Calculated properties

| compound | symmetry | system | method | remark | CBM effective mass [m0] | lab value |
|---|---|---|---|---|---|---|
| KAsTi$_2$O$_6$ | Amm2 | at 6 GPa | DFT-r2SCAN | doubtful | 1.02 | - |
| PS$_3$F | Pc | - | r²SCAN+D3(BJ) | - | 1.60 | - |
| Ba$_3$ZnP$_2$O | P4/mmm | - | DFT-HSE06 | - | 0.47 | - |
| SO2 | Aea2 | +2% uniaxial strain along [010] | HSE06+D3 | - | 2.85 | - |
| LiAgPb$_2$S$_3$ | Cm | - | WC | - | 0.24 | - |
| Ba$_2$GaAgO$_4$ | P4/mmm | - | LMBJ | - | 0.39 | - |
| C$_7$H$_3$F$_2$P | P2$_1$/m | - | r²SCAN+D3(BJ) | - | 2.67 | - |
| BaNb$_6$O$_{16}$ | Amm2 | - | DFT-PBEsol | doubtful | 0.55 | - |
| BaSnO$_3$ | P2$_1$/m | - | DFT-r2SCAN | - | 0.47 | BaSnO3 (Pm-3m): electron mass = 0.35 m_e (film, 9e+19 carriers per cm³, La-doped, heteroepitaxial on SrTiO3, IR spectroscopy) |
| cubic perovskite KMnCl$_3$ | - | - | DFT-HSE06 | - | 0.34 | - |
| Hg$_2$Be$_3$Se$_3$Te$_2$ | Cm | -1% uniaxial strain along [010] | DFT-r2SCAN | - | 0.15 | - |
| LuSiO | R-3m | - | r²SCAN-L | - | 0.79 | - |
| Rb$_2$SrCaAsP | Pm | +1.5% uniaxial strain along [100] | r²SCAN+D3(BJ) | - | 0.27 | - |
| Ba$_3$RhC$_3$N$_3$ | P6$_3$/m | - | mBEEF | - | 0.74 | - |
| keatite (SiO$_2$) | - | - | DFT-r2SCAN | - | 0.53 | SiO2 (amorphous): electron mass = 0.5 m_e (film, tunnelling effective mass, thermally grown thin oxide, Fowler-Nordheim tunnelling) |
| C5RuSe5 | C2/c | - | r²SCAN+rVV10+SOC | - | 2.93 | - |